Calculated properties

hybrid DFT (HSE06) run on RbO8 (C2/m, no. 12), (100) surface plane, 7.0 Å thick film finished: electronic density of states near the Fermi level (within about 0.2 eV) = 0.177 states/eV per atom
hybrid DFT (HSE06) run on Co4Ga3Al (P4/mmm), (110) surface, 8.0 Å film finished: electronic density of states near the Fermi level (within about 0.2 eV) = 0.342 states/eV per atom
DFT (LDA) run on AgZn2Ga (P4/mmm, no. 123), (110) surface plane, 7.2 Å thick film finished: electronic density of states near the Fermi level (within about 0.2 eV) = 0.287 states/eV per atom
r²SCAN+SOC run on Au3Cu7 (C2/m, no. 12), (100) surface plane, 19.9 Å thick film finished: electronic density of states near the Fermi level (within about 0.2 eV) = 0.258 states/eV per atom
r²SCAN+rVV10 run on Cr3NAs (I4/mcm), (100) surface, 5.3 Å film (remark: doubtful: the cells may be in different spin or electronic states, so their differences needn't come from the stated change) finished: electronic density of states near the Fermi level (within about 0.2 eV) = 0.251 states/eV per atom, spin polarisation of the electronic states near the Fermi level = 98.84 %, largest local spin magnetic moment μ_spin = 2.745 μ_B
MS-PBEl run on HfTa5Mo4 (P4/mmm, no. 123) finished: electronic density of states near the Fermi level (within about 0.2 eV) = 0.903 states/eV per atom
DFT (r2SCAN) run on TiNbGe2Si2 (C2, no. 5), (100) surface plane, 6.4 Å thick film finished: electronic density of states near the Fermi level (within about 0.2 eV) = 0.511 states/eV per atom
OFR2 run on Y2AuZn (Fm-3m), (110) surface, 10.0 Å film finished: electronic density of states near the Fermi level (within about 0.2 eV) = 0.724 states/eV per atom
DFT (LDA) run on Zr2Ni2In (Cmmm, no. 65), (110) surface plane, 3.8 Å thick film (remark: doubtful) finished: electronic density of states near the Fermi level (within about 0.2 eV) = 1.446 states/eV per atom
DFT-PBEsol run on NiAlNO (P4/nmm, no. 129) finished: electronic density of states near the Fermi level (within about 0.2 eV) = 0.508 states/eV per atom, G_VRH = 57.39 GPa, VRH Young's modulus = 156.7 GPa, elastic tensor component C11 = 333.3 GPa, elastic tensor component C12 = 189.1 GPa, elastic tensor component C13 = 142.1 GPa
TM run on IrRh2Zn (I-4m2, no. 119), (100) surface plane, 5.7 Å thick film finished: electronic density of states near the Fermi level (within about 0.2 eV) = 1.158 states/eV per atom
r²SCAN+rVV10 run on Zr4Al (I4/m, no. 87) finished: electronic density of states near the Fermi level (within about 0.2 eV) = 1.191 states/eV per atom
optB88-vdW run on Ca2IrPdZn (Imm2, no. 44), (100) surface plane, 4.2 Å thick film finished: electronic density of states near the Fermi level (within about 0.2 eV) = 0.535 states/eV per atom
DFT-PBEsol run on NbRh (P2_1/m, no. 11) finished: electronic density of states near the Fermi level (within about 0.2 eV) = 0.806 states/eV per atom, average Fermi velocity = 4.339 10⁵ m/s
r²SCAN+SOC run on SrAu2Al2 (I4/mmm, no. 139), (100) surface plane, 8.6 Å thick film finished: electronic density of states near the Fermi level (within about 0.2 eV) = 0.552 states/eV per atom
DFT-PBEsol run on AgBi2F8 (C2/m, no. 12), (110) surface plane, 3.5 Å thick film finished: electronic density of states near the Fermi level (within about 0.2 eV) = 0.426 states/eV per atom
optB88-vdW run on V4N2PAs (P-6m2), (11-20) surface, 4.5 Å film finished: electronic density of states near the Fermi level (within about 0.2 eV) = 0.753 states/eV per atom
DFT (r2SCAN) run on Ti4Ir2Co (R-3m, no. 166), (0001) surface plane, 13.8 Å thick film finished: electronic density of states near the Fermi level (within about 0.2 eV) = 0.595 states/eV per atom, spin polarisation of the electronic states near the Fermi level = 36.30 %, largest local spin magnetic moment μ_spin = 1.507 μ_B
hybrid DFT (HSE06) run on PtNi3 (I4/mmm, no. 139), (100) surface plane, 3.6 Å thick film (remark: doubtful: the cells may be in different spin or electronic states, so their differences needn't come from the stated change) finished: electronic density of states near the Fermi level (within about 0.2 eV) = 0.241 states/eV per atom, spin polarisation of the electronic states near the Fermi level = -0.30 %, largest local spin magnetic moment μ_spin = 1.283 μ_B
r²SCAN+SOC run on LaScAl2 (P4/mmm, no. 123), (110) surface plane, 10.0 Å thick film finished: electronic density of states near the Fermi level (within about 0.2 eV) = 0.619 states/eV per atom
HSEsol run on NbV4W5 (P4/mmm, no. 123), (110) surface plane, 8.7 Å thick film finished: electronic density of states near the Fermi level (within about 0.2 eV) = 0.610 states/eV per atom
BEEF-vdW run on Pd6Zn2B (Fm-3m, no. 225), (111) surface plane, 4.6 Å thick film (remark: doubtful) finished: electronic density of states near the Fermi level (within about 0.2 eV) = 0.430 states/eV per atom
vdW-DF run on 9R elemental lithium (R-3m, no. 166), (0001) surface plane, 14.9 Å thick film finished: electronic density of states near the Fermi level (within about 0.2 eV) = 0.508 states/eV per atom
r²SCAN+rVV10 run on NbNi2Al5 (I4/mmm, no. 139) finished: electronic density of states near the Fermi level (within about 0.2 eV) = 0.264 states/eV per atom